At the r2SCAN, from the Fermi surface level, CaAgSn [Pnma, no. 62] shows a mean intraband plasma frequency of 3.74 eV.
At the r2SCAN, from the Fermi surface level, Ca2Ga [C2/m] shows a mean intraband plasma frequency of 2.59 eV.
According to r2SCAN, from the Fermi surface, Hf₂Pd₃Hg [P4mm, no. 99] has a mean intraband plasma frequency of 3.59 eV.
According to r2SCAN+rVV10, from the Fermi surface, Ca₃YTi₄O₁₂ [Im3̄m, no. 229] has a mean intraband plasma frequency of 2.59 eV.
According to r2SCAN, from the Fermi surface, InTi₃N₂ [P6₃/mmc, no. 194] has a mean intraband plasma frequency of 2.82 eV.
At the r2SCAN, from the Fermi surface level, SrHf₃N₄ [P6₃/mmc, no. 194] shows a mean intraband plasma frequency of 4.61 eV.
According to r2SCAN, from the Fermi surface, Hf₂Se₃ [Cc, no. 9] has a mean intraband plasma frequency of 3.02 eV.
At the r2SCAN, from the Fermi surface level, BiSb2Te4 [R-3m] shows a mean intraband plasma frequency of 4.92 eV.
According to r2SCAN, from the Fermi surface, Pd₂BiTe [P6̄m2, no. 187] has a mean intraband plasma frequency of 5.24 eV.
At the r2SCAN, from the Fermi surface level, HfTa3C2 [P-3m1] shows a mean intraband plasma frequency of 3.03 eV.
At the r2SCAN, from the Fermi surface level, Ni₆ZnSb [Fm3̄m, no. 225] shows a mean intraband plasma frequency of 3.41 eV.
According to r2SCAN+rVV10, from the Fermi surface, Ni2CoSe4 [Cm] has a mean intraband plasma frequency of 2.95 eV.
According to r2SCAN, from the Fermi surface, Lu₂CoGa₈ [P4/mmm, no. 123] has a mean intraband plasma frequency of 5.19 eV.
According to r2SCAN, from the Fermi surface, Y₄IrCd [F4̄3m, no. 216] has a mean intraband plasma frequency of 1.66 eV.
At the r2SCAN, from the Fermi surface level, Zr4TcZn3 [Im-3m] shows a mean intraband plasma frequency of 3.27 eV.
According to r2SCAN+rVV10, from the Fermi surface, CaMgBi2 [P4/nmm] has a mean intraband plasma frequency of 4.76 eV.
At the r2SCAN, from the Fermi surface level, Zr₅Si₂Sb₂ [Cmce, no. 64] shows a mean intraband plasma frequency of 1.99 eV.
According to r2SCAN+rVV10, from the Fermi surface, SrRh₄Sb₂ [I4/mcm, no. 140] has a mean intraband plasma frequency of 2.29 eV.
According to r2SCAN, from the Fermi surface, TcIr₃ [P6₃/mmc, no. 194] has a mean intraband plasma frequency of 6.75 eV.
At the r2SCAN+rVV10, from the Fermi surface level, Ba3CdGa [Cmcm] shows a mean intraband plasma frequency of 2.69 eV.
At the r2SCAN, from the Fermi surface level, Zr2PS [R3m] shows a mean intraband plasma frequency of 4.23 eV.
According to r2SCAN, from the Fermi surface, Pt₂AuZn₄ [R3̄m, no. 166] has a mean intraband plasma frequency of 6.54 eV.
At the r2SCAN, from the Fermi surface level, Ni₃InSn₂ [P6/mmm, no. 191] shows a mean intraband plasma frequency of 4.46 eV.
At the r2SCAN, from the Fermi surface level, TiTa₃N₄ [Pm3̄m, no. 221] shows a mean intraband plasma frequency of 10.20 eV.
At the r2SCAN, from the Fermi surface level, NbV₂C [Cmcm, no. 63] shows a mean intraband plasma frequency of 4.05 eV.
According to r2SCAN, from the Fermi surface, Ti2ON [R-3m] has a mean intraband plasma frequency of 6.02 eV.
At the r2SCAN, from the Fermi surface level, Y₄TeSe₃ [P6₃/mmc, no. 194] shows a mean intraband plasma frequency of 2.66 eV.
According to r2SCAN+rVV10, from the Fermi surface, Sc₂Pd [Fd3̄m, no. 227] has a mean intraband plasma frequency of 0.90 eV.
According to r2SCAN, from the Fermi surface, ScHfSb [I4/mmm, no. 139] has a mean intraband plasma frequency of 3.45 eV.
At the r2SCAN, from the Fermi surface level, Al₂Si [Fm3̄m, no. 225] shows a mean intraband plasma frequency of 8.77 eV.
According to r2SCAN, from the Fermi surface, Sr₄GaSn₃ [Pmm2, no. 25] has a mean intraband plasma frequency of 2.09 eV.
According to r2SCAN, from the Fermi surface, Mg₃Au₂ [I4/mmm, no. 139] has a mean intraband plasma frequency of 7.69 eV.